Computed values

GGA-PBEsol run on tetragonal Ba3ZnAs2O (P4/mmm) finished: theoretical bandgap = 0.3 eV
HSE06 hybrid DFT run on hexagonal intermetallic LaZnIn (P63mc) finished: theoretical bandgap = 0.0 eV
r²SCAN+SOC run on rhombohedral Pb4GeS2Se3 (R-3m) (remark: doubtful: the gap is so narrow that the bands may be crossed or inverted) finished: theoretical bandgap = 0.1 eV
HSE12 run on trigonal Ti3S4SeTe (P3m1), cell parameters taken from Hf3S4SeTe finished: theoretical bandgap = 0.0 eV
GGA-PBEsol run on monoclinic intermetallic Mn3Co2Pt3Ni4 (P2/m) finished: theoretical bandgap = 0.0 eV
PBEsol+DMFT run on orthorhombic intermetallic Cr2Pd3Ir3 (Fmmm) finished: theoretical bandgap = 0.0 eV
GGA-PBEsol run on orthorhombic copper mercury tin selenide (Cu2HgSnSe4) (Fmm2) finished: theoretical bandgap = 0.0 eV [experiment: Cu2HgSnSe4 (tetragonal, I-42m): band gap 0.17 eV]
HISS+SOC run on monoclinic ZrMo2Se4Te2 (Cm), biaxial ε_∥ = +3%, (010) plane finished: theoretical bandgap = 0.0 eV
r²SCAN+SOC run on Pd7Al3 (C2/m), -0.8% biaxial strain in the (010) plane finished: theoretical bandgap = 0.0 eV
HSE06+D3(BJ) run on C3H5AuFN (P21/m) finished: theoretical bandgap = 4.6 eV
r2SCAN meta-GGA run on tetragonal HgPb3S2SeTe (I4mm) finished: theoretical bandgap = 0.0 eV
r2SCAN meta-GGA run on rhombohedral yttrium gallium zinc nitride (Y3Ga3Zn2N2) (R-3m) finished: theoretical bandgap = 0.0 eV
GW (G0W0 from HSE06) run on tetragonal strontium molybdenum oxide (Sr2MoO5) (I4mm), cell parameters taken from Ba2MoO5 finished: theoretical bandgap = 5.3 eV
HISS run on monoclinic manganese chloride (MnCl2) (P21), cell parameters taken from CrCl2 finished: theoretical bandgap = 5.7 eV
HSE06 hybrid DFT run on K2NaNF6 (Fm-3m) finished: theoretical bandgap = 4.3 eV
SCAN+rVV10 run on rhombohedral GaB4NP4 (R3m) finished: theoretical bandgap = 0.0 eV
HSE06 hybrid DFT run on SrMgHg2In2 (P-3m1), on the lattice of SrMgAg2In2 finished: theoretical bandgap = 0.0 eV
DD-RSH-CAM run on HfIn2F8 (C2/m) finished: theoretical bandgap = 6.8 eV
HISS run on C10H10Cl4N2Pt (C2/m), at 3 GPa finished: theoretical bandgap = 2.6 eV
HSE12 run on SnPbAs2 (R3m) finished: theoretical bandgap = 0.0 eV
SCAN run on Hf3Ta2AlC2 (P3m1) finished: theoretical bandgap = 0.0 eV
r²SCAN+D3(BJ) run on orthorhombic niobium tungsten molybdenum selenide (NbW2MoSe8) (Imm2) finished: theoretical bandgap = 0.0 eV
HSEsol run on SrHg5P4 (P-3m1) finished: theoretical bandgap = 0.0 eV
CAM-B3LYP run on monoclinic Cu2ZnSiS4 (Pc) finished: theoretical bandgap = 6.0 eV [experiment: Cu2ZnSiS4 (α, orthorhombic): band gap 3.25 eV]